Computed values

- galena (lead monosulfide) in #225, sulfur-site tin, using elemental reference phases for the atomic chemical potentials: HSE06 (remark: not checked against measurements) ΔEf(q = +4) with the Fermi energy at the VBM 1.75 eV